| Formula | Symmetry | System | Method | Remark | Result |
|---|---|---|---|---|---|
| 6H-ZnS | No. 186 | (10-10) face, 4.3-Å-thick slab | LDA | - | mean distance to the nearest neighbour 2.158 Å; distance between the film's outermost nuclei 3.884 Å; shortest distance between two atoms 2.051 Å |
| RuReTa2 | No. 225 | (110) face, 6.8-Å-thick slab | PBE | - | mean distance to the nearest neighbour 2.701 Å; distance between the film's outermost nuclei 4.495 Å; shortest distance between two atoms 2.653 Å |
| Sc2Se2Te | No. 119 | (100) face, 4.1-Å-thick slab | PBEsol | - | mean distance to the nearest neighbour 2.591 Å; distance between the film's outermost nuclei 3.432 Å; shortest distance between two atoms 2.449 Å |
| ordered In0.25Al0.75 | - | (0001) thin film, t ≈ 8 Å, outermost In atoms replaced with Ag | PBE | - | mean distance to the nearest neighbour 2.908 Å; height between the outermost atoms 4.931 Å; distance from a replaced site to the nearest atom of the rest of the film 2.865 Å |
| zincblende GaAs | No. 216 | (110) face, 10.1-Å-thick slab | r²SCAN | - | mean distance to the nearest neighbour 2.437 Å; distance between the film's outermost nuclei 8.474 Å; shortest distance between two atoms 2.418 Å |
| Bi4AsTe4Cl | No. 12 | two-dimensional crystal, 1L nanosheet | PBE+D3(BJ) | - | mean distance to the nearest neighbour 3.019 Å; height between the outermost atoms 7.302 Å; lattice constant a 4.258 Å; lattice constant b 7.383 Å |
| marcasite CrSb2 | - | (001) face, 4.7-Å-thick slab | PBEsol | not the ground state | mean distance to the nearest neighbour 2.623 Å; distance between the film's outermost nuclei 2.962 Å; shortest distance between two atoms 2.610 Å |
| tetragonal YOCl | P4/nmm | (100) surface, 9.8 Å film | PBE | - | mean distance to the nearest neighbour 2.439 Å; distance between the film's outermost nuclei 7.991 Å; shortest distance between two atoms 2.150 Å |
| FeMo2 | No. 69 | (001) face, 6.4-Å-thick slab | PBE | - | mean distance to the nearest neighbour 2.578 Å; distance between the film's outermost nuclei 4.084 Å; shortest distance between two atoms 2.578 Å |
| 2H-LiNbS2 | P63/mmc | (11-20) surface, 6.7 Å film | PBEsol | - | mean distance to the nearest neighbour 2.415 Å; distance between the film's outermost nuclei 5.220 Å; shortest distance between two atoms 2.366 Å |
| SiWN2 | P3m1 | (11-20) surface, 4.3 Å film | PBE | - | mean distance to the nearest neighbour 1.845 Å; distance between the film's outermost nuclei 3.292 Å; shortest distance between two atoms 1.766 Å |
| CaLi2GeO4 | No. 121 | (100) face, 5.1-Å-thick slab | PBEsol | - | mean distance to the nearest neighbour 1.859 Å; distance between the film's outermost nuclei 4.486 Å; shortest distance between two atoms 1.743 Å |
| ordered Cs0.5Rb0.5 | No. 11 | (010) face, 16.8-Å-thick slab | PBEsol | - | mean distance to the nearest neighbour 4.939 Å; distance between the film's outermost nuclei 12.68 Å; shortest distance between two atoms 4.905 Å |
| VTaN2 | No. 187 | (11-20) face, 4.3-Å-thick slab | PBE | - | mean distance to the nearest neighbour 2.013 Å; distance between the film's outermost nuclei 2.820 Å; shortest distance between two atoms 1.939 Å |
| CoFe3 | No. 65 | (010) face, 4.0-Å-thick slab | PBE | - | mean distance to the nearest neighbour 2.409 Å; distance between the film's outermost nuclei 1.993 Å; shortest distance between two atoms 2.336 Å |
| Zn2CdMgO4 | No. 8 | (010) face, 5.1-Å-thick slab | PBE | - | mean distance to the nearest neighbour 1.952 Å; distance between the film's outermost nuclei 3.625 Å; shortest distance between two atoms 1.876 Å |
| HfSn2 | P6222 | (0001) surface, 10.1 Å film | PBEsol | - | mean distance to the nearest neighbour 2.929 Å; distance between the film's outermost nuclei 7.830 Å; shortest distance between two atoms 2.868 Å |
| MoSTe | No. 164 | two-dimensional crystal, 1L nanosheet | PBE+D3(BJ) | - | mean distance to the nearest neighbour 2.519 Å; height between the outermost atoms 3.391 Å; lattice constant a 3.325 Å |
| ZrCs2F6 | No. 164 | (10-10) face, 10.7-Å-thick slab | LDA | - | mean distance to the nearest neighbour 2.192 Å; distance between the film's outermost nuclei 8.633 Å; shortest distance between two atoms 1.964 Å |
| Al2CaSi2 | No. 164 | (11-20) face, 8.3-Å-thick slab | PBE | - | mean distance to the nearest neighbour 2.583 Å; distance between the film's outermost nuclei 6.572 Å; shortest distance between two atoms 2.455 Å |
| PdNi | R-3m | (11-20) surface, 5.4 Å film | PBE | - | mean distance to the nearest neighbour 2.500 Å; distance between the film's outermost nuclei 4.158 Å; shortest distance between two atoms 2.452 Å |
| PtHfSi2 | No. 31 | (010) face, 22.8-Å-thick slab | PBEsol | - | mean distance to the nearest neighbour 2.536 Å; distance between the film's outermost nuclei 21.59 Å; shortest distance between two atoms 2.358 Å |
| Sb2GaP2As | No. 8 | two-dimensional crystal, 2 layers thick | PBE+D3(BJ) | - | mean distance to the nearest neighbour 2.481 Å; height between the outermost atoms 18.62 Å; mean spacing of the layers 10.17 Å |
| t-HfO2 | - | (100) face, 5.4-Å-thick slab | PBEsol | - | mean distance to the nearest neighbour 2.052 Å; distance between the film's outermost nuclei 3.740 Å; shortest distance between two atoms 2.020 Å |